Computed values

MACE-MPA-0 (machine-learned potential) run on Ta2NbSiC4 (space group #156) finished: formation energy = -0.01 eV/atom
r2SCAN+SOC run on Mg2Be3STe4 (space group #160) finished: formation energy = -0.65 eV/atom